Computed values

Crystal & Space group & Functional & Result \\
\hline
La4Pt3Au & Pmm2 & r²SCAN & average La Bader charge 1.51 e; average Pt Bader charge -1.56 e; average Au Bader charge -1.36 e \\
KEuSiS$_{4}$ & P2$_{1}$ & r²SCAN & average K Bader charge 0.86 e; average Eu Bader charge 1.80 e; average Si Bader charge 2.71 e; average S Bader charge -1.34 e \\
Gd3CmZr4O14 & R-3m & r²SCAN & average Gd Bader charge 2.21 e; average Bader charge of Cm 2.16 e; average Zr Bader charge 2.68 e; average O Bader charge -1.39 e \\
Sc$_{2}$Ir$_{3}$Al$_{9}$ & Cmcm & r²SCAN & average Sc Bader charge 1.50 e; average Ir Bader charge -5.30 e; average Al Bader charge 1.43 e \\
SrAu$_{2}$In$_{3}$ & C2/m & r²SCAN & average Sr Bader charge 1.42 e; average Au Bader charge -1.13 e; average In Bader charge 0.28 e \\
BaAuScSe$_{3}$ & P2$_{1}$/m & r2SCAN+rVV10 & average Ba Bader charge 1.44 e; average Au Bader charge -0.14 e; average Sc Bader charge 1.81 e; average Se Bader charge -1.03 e \\
C$_{8}$H$_{4}$O$_{8}$Pb$_{2}$ & P$\bar{1}$ & r2SCAN+rVV10 & average Pb Bader charge 1.52 e; average H Bader charge 0.06 e; average C Bader charge 0.86 e; average O Bader charge -1.27 e \\
NiAs-type CoSb & - & r²SCAN & average Co Bader charge -0.16 e; average Sb Bader charge 0.16 e \\